Calculated properties

CsTbSnI6 in P312; r2SCAN+rVV10; electron effective mass: 2.40 m_e
Si2H6Se in P43212; r2SCAN+rVV10; electron effective mass: 1.10 m_e
CsGdCrS3 in Cmcm; r2SCAN+rVV10; electron effective mass: 2.20 m_e
PtIn8O8 in Fm-3m; r²SCAN; electron effective mass: 0.14 m_e
YAgSe2 in P-421m; r²SCAN; electron effective mass: 0.43 m_e
C10H4N2S2 in P-1; r2SCAN+rVV10; electron effective mass: 2.80 m_e
Ba5Sn2Te2 in Cmce; r2SCAN+rVV10; electron effective mass: 1.30 m_e
Y2AgF7 in R-3m; r²SCAN; electron effective mass: 0.87 m_e
Sr2MnHfS5 in Cmc21; r²SCAN; electron effective mass: 0.57 m_e
C14H18O8 in P21; r2SCAN+rVV10; electron effective mass: 23.00 m_e
Fr2Na3Br5 in C2/m; r2SCAN+rVV10; electron effective mass: 0.34 m_e
NiV(BO3)2 in P-1; r2SCAN+U; electron effective mass: 16.00 m_e